Computed values

compound	symmetry	functional	result
Os2LaB2	Fddd	DFT-r2SCAN	absolute value of eQV_zz/h at the boron nucleus 1.20 MHz; highest zero-field quadrupole resonance frequency of the B nuclei 0.659 MHz
IrZrBiO6	P-31c	DFT-r2SCAN	absolute value of eQV_zz/h at the zirconium nucleus 21.8 MHz; highest zero-field quadrupole resonance frequency of the Zr nuclei 6.55 MHz; principal EFG component Vzz at the O site 8.27 ×10²¹ V/m²; η of the EFG at O 0.33; absolute value of eQV_zz/h at the oxygen nucleus 5.12 MHz; highest zero-field quadrupole resonance frequency of the O nuclei 1.51 MHz
Al4Au3Ba2Ge	P-4m2	DFT-r2SCAN	absolute value of eQV_zz/h at the germanium nucleus 57.5 MHz; highest zero-field quadrupole resonance frequency of the Ge nuclei 9.59 MHz
ZrThN2Te	P21/m	DFT-r2SCAN	absolute value of eQV_zz/h at the zirconium nucleus 52.8 MHz; highest zero-field quadrupole resonance frequency of the Zr nuclei 15.0 MHz; principal EFG component Vzz at the Te site -7.05 ×10²¹ V/m²; η of the EFG at Te 0.52
Ba2NiPt3Sn4	P-4m2	DFT-r2SCAN	absolute value of eQV_zz/h at the nickel nucleus 1.60 MHz; highest zero-field quadrupole resonance frequency of the Ni nuclei 0.799 MHz
V2Sr3H2O5	Immm	DFT-r2SCAN	absolute value of eQV_zz/h at the hydrogen nucleus 0.071 MHz; highest zero-field quadrupole resonance frequency of the H nuclei 0.054 MHz
AlCoLi4O6	C2	r²SCAN+U	absolute value of eQV_zz/h at the aluminum nucleus 1.17 MHz; highest zero-field quadrupole resonance frequency of the Al nuclei 0.349 MHz
AlCu2LaGe	P4/nmm	DFT-r2SCAN	absolute value of eQV_zz/h at the aluminum nucleus 4.99 MHz; highest zero-field quadrupole resonance frequency of the Al nuclei 1.50 MHz; principal EFG component Vzz at the Ge site 3.88 ×10²¹ V/m²; η of the EFG at Ge 0.00; absolute value of eQV_zz/h at the germanium nucleus 18.4 MHz; highest zero-field quadrupole resonance frequency of the Ge nuclei 3.07 MHz
Sn3Rh4Sr2Sb	P-4m2	DFT-r2SCAN	absolute value of eQV_zz/h at the antimony nucleus 193 MHz; highest zero-field quadrupole resonance frequency of the Sb nuclei 57.9 MHz
InNi3As	Pbcm	DFT-r2SCAN	absolute value of eQV_zz/h at the arsenic nucleus 68.3 MHz; highest zero-field quadrupole resonance frequency of the As nuclei 34.6 MHz
GaIn3Ba	I4mm	DFT-r2SCAN	absolute value of eQV_zz/h at the gallium nucleus 4.96 MHz; highest zero-field quadrupole resonance frequency of the Ga nuclei 2.48 MHz
InScMnTe3	P21/m	r²SCAN+rVV10	absolute value of eQV_zz/h at the scandium nucleus 3.04 MHz; highest zero-field quadrupole resonance frequency of the Sc nuclei 0.633 MHz; principal EFG component Vzz at the In site 1.93 ×10²¹ V/m²; η of the EFG at In 0.20; absolute value of eQV_zz/h at the indium nucleus 36.0 MHz; highest zero-field quadrupole resonance frequency of the In nuclei 5.98 MHz
Cs2LiAs	Cmcm	r²SCAN+rVV10	absolute value of eQV_zz/h at the lithium nucleus 0.433 MHz; highest zero-field quadrupole resonance frequency of the Li nuclei 0.217 MHz; principal EFG component Vzz at the As site -2.39 ×10²¹ V/m²; η of the EFG at As 0.35; absolute value of eQV_zz/h at the arsenic nucleus 17.9 MHz; highest zero-field quadrupole resonance frequency of the As nuclei 9.15 MHz
Ba2OF2	Ibam	DFT-r2SCAN	absolute value of eQV_zz/h at the oxygen nucleus 1.10 MHz; highest zero-field quadrupole resonance frequency of the O nuclei 0.324 MHz; principal EFG component Vzz at the F site -0.31 ×10²¹ V/m²; η of the EFG at F 0.52
BiCaSr	P4/nmm	r²SCAN+rVV10	absolute value of eQV_zz/h at the calcium nucleus 1.11 MHz; highest zero-field quadrupole resonance frequency of the Ca nuclei 0.237 MHz; principal EFG component Vzz at the Bi site 9.95 ×10²¹ V/m²; η of the EFG at Bi 0.00; absolute value of eQV_zz/h at the bismuth nucleus 102 MHz; highest zero-field quadrupole resonance frequency of the Bi nuclei 16.9 MHz
Nb6InGa	R-3	DFT-r2SCAN	absolute value of eQV_zz/h at the indium nucleus 5.59 MHz; highest zero-field quadrupole resonance frequency of the In nuclei 0.932 MHz; principal EFG component Vzz at the Ga site -1.80 ×10²¹ V/m²; η of the EFG at Ga 0.00; absolute value of eQV_zz/h at the gallium nucleus 7.43 MHz; highest zero-field quadrupole resonance frequency of the Ga nuclei 3.71 MHz
In2AuBa6N	P21/c	DFT-r2SCAN	absolute value of eQV_zz/h at the nitrogen nucleus 0.206 MHz; highest zero-field quadrupole resonance frequency of the N nuclei 0.166 MHz
Ta4Nb2Mo	P-1	DFT-r2SCAN	absolute value of eQV_zz/h at the molybdenum nucleus 0.779 MHz; highest zero-field quadrupole resonance frequency of the Mo nuclei 0.227 MHz
SnMn2Sr2O8	C2/m	r²SCAN+U	absolute value of eQV_zz/h at the manganese nucleus 32.2 MHz; highest zero-field quadrupole resonance frequency of the Mn nuclei 8.77 MHz; principal EFG component Vzz at the Sn site 11.8 ×10²¹ V/m²; η of the EFG at Sn 0.86
SrBa2TeO6	C2/m	DFT-r2SCAN	absolute value of eQV_zz/h at the strontium nucleus 8.96 MHz; highest zero-field quadrupole resonance frequency of the Sr nuclei 1.42 MHz; principal EFG component Vzz at the Te site -0.20 ×10²¹ V/m²; η of the EFG at Te 0.86
Al6HfLi	P4/mmm	DFT-r2SCAN	absolute value of eQV_zz/h at the hafnium nucleus 408 MHz; highest zero-field quadrupole resonance frequency of the Hf nuclei 87.4 MHz
Ga2ZnFeSr	P4/mmm	DFT-r2SCAN	absolute value of eQV_zz/h at the gallium nucleus 65.7 MHz; highest zero-field quadrupole resonance frequency of the Ga nuclei 33.2 MHz
AgC2S2O6F6	P-1	r²SCAN+rVV10	absolute value of eQV_zz/h at the sulfur nucleus 2.50 MHz; highest zero-field quadrupole resonance frequency of the S nuclei 1.42 MHz
BiSn2Mg	P21/m	r²SCAN+rVV10	absolute value of eQV_zz/h at the bismuth nucleus 565 MHz; highest zero-field quadrupole resonance frequency of the Bi nuclei 91.7 MHz
PdRu2Y3	P4/mmm	DFT-r2SCAN	absolute value of eQV_zz/h at the palladium nucleus 92.3 MHz; highest zero-field quadrupole resonance frequency of the Pd nuclei 27.7 MHz
In2Au4La	I4/mmm	DFT-r2SCAN	absolute value of eQV_zz/h at the indium nucleus 13.6 MHz; highest zero-field quadrupole resonance frequency of the In nuclei 2.27 MHz
BaCrAsO6	P312	r²SCAN+U	absolute value of eQV_zz/h at the chromium nucleus 40.8 MHz; highest zero-field quadrupole resonance frequency of the Cr nuclei 20.4 MHz; principal EFG component Vzz at the As site -0.34 ×10²¹ V/m²; η of the EFG at As 0.24; absolute value of eQV_zz/h at the arsenic nucleus 2.58 MHz; highest zero-field quadrupole resonance frequency of the As nuclei 1.30 MHz
C30H30ClNO6S	P1	r²SCAN+rVV10	absolute value of eQV_zz/h at the sulfur nucleus 7.29 MHz; highest zero-field quadrupole resonance frequency of the S nuclei 3.64 MHz; principal EFG component Vzz at the Cl site 34.5 ×10²¹ V/m²; η of the EFG at Cl 0.12; absolute value of eQV_zz/h at the chlorine nucleus 68.2 MHz; highest zero-field quadrupole resonance frequency of the Cl nuclei 34.2 MHz
YRh4ZnIn2	P4/mmm	DFT-r2SCAN	absolute value of eQV_zz/h at the zinc nucleus 0.803 MHz; highest zero-field quadrupole resonance frequency of the Zn nuclei 0.241 MHz
NbGaBaO5	C2/c	DFT-r2SCAN	absolute value of eQV_zz/h at the gallium nucleus 6.54 MHz; highest zero-field quadrupole resonance frequency of the Ga nuclei 3.75 MHz; principal EFG component Vzz at the Nb site 6.52 ×10²¹ V/m²; η of the EFG at Nb 0.80; absolute value of eQV_zz/h at the niobium nucleus 50.5 MHz; highest zero-field quadrupole resonance frequency of the Nb nuclei 7.96 MHz
Na2KAt3	I4/mmm	r²SCAN+rVV10	absolute value of eQV_zz/h at the sodium nucleus 0.446 MHz; highest zero-field quadrupole resonance frequency of the Na nuclei 0.223 MHz
Ag2NiVS4	P-42m	DFT-r2SCAN	absolute value of eQV_zz/h at the sulfur nucleus 6.27 MHz; highest zero-field quadrupole resonance frequency of the S nuclei 3.47 MHz